1. Cd1 Pb1 Se1 Te1 (space group R3m, no. 160), (11-20) face, 8.7-Å-thick slab: PET-OMat-S (machine-learned potential) surface energy 0.13 J/m2
2. NiZnSn2 (space group P-3m1), (10-10) surface, 14.7 Å film: DFT (PBE) surface energy 0.74 J/m2
3. As2 Ga1 In2 Sb1 (space group Imm2, no. 44), (100) face, 8.6-Å-thick slab: DFT (PBEsol) surface energy 0.54 J/m2
4. orthorhombic tridymite (SiO2) (space group C222_1, no. 20), (110) face, 4.4-Å-thick slab: r2SCAN+D3(BJ) (remark: doubtful: it includes the strain energy of another functional's geometry) surface energy 0.72 J/m2; vs experimental value: SiO2 (amorphous): mean surface energy = 0.259 J/m² (296 K, heat of solution)
5. Al1 Co2 Fe1 (space group Fm-3m, no. 225), (110) face, 8.0-Å-thick slab: EAM (force field) surface energy 1.65 J/m2
6. As1 Fe1 Li1 (space group P4/nmm, no. 129), (100) face, 3.8-Å-thick slab: DFT (PBEsol) (remark: doubtful: it includes the strain energy of another functional's geometry) surface energy 1.24 J/m2
7. Ta1 W1 (space group Cmmm, no. 65), (010) face, 11.6-Å-thick slab: DFT (PBE) surface energy 2.71 J/m2
8. SrCu2Sb2 (space group P4/nmm), (100) surface, 9.0 Å film: MACE-MPA-0 (machine-learned potential) surface energy 0.52 J/m2
9. Cr2 Ni1 Te4 (space group C2/m, no. 12), (001) face, 11.9-Å-thick slab: DFT (PBE) surface energy 0.84 J/m2
10. Co1 Ni1 Pt2 (space group Pmmm, no. 47), (110) face, 8.7-Å-thick slab: DFT (r2SCAN) (remark: doubtful: it includes the strain energy of another functional's geometry) surface energy 1.76 J/m2
11. AuCu3Sn4 (space group P-3m1), (10-10) surface, 3.6 Å film: DFT (PBEsol) surface energy 0.75 J/m2
12. Pd2 Si2 Th1 (space group I4/mmm, no. 139), (100) face, 6.3-Å-thick slab: DFT (LDA) surface energy 1.92 J/m2
13. Ge1 Hf1 Te4 (space group Cmc2_1, no. 36), (110) face, 11.5-Å-thick slab: PET-OMat-S (machine-learned potential) surface energy 0.50 J/m2
14. Al1 Ga1 N3 Sc1 (space group C2/c, no. 15), (010) face, 13.9-Å-thick slab: PET-OMAD-S (machine-learned potential) surface energy 1.88 J/m2
15. Ag1 Co1 Cu2 (space group P-6m2, no. 187), (11-20) face, 7.8-Å-thick slab: vdW-DF-C09 (remark: doubtful: it includes the strain energy of another functional's geometry) surface energy 1.89 J/m2
16. hexagonal WSi2 (space group P6_222, no. 180), (11-20) face, 3.1-Å-thick slab: optB88-vdW (remark: doubtful: it includes the strain energy of another functional's geometry) surface energy 2.00 J/m2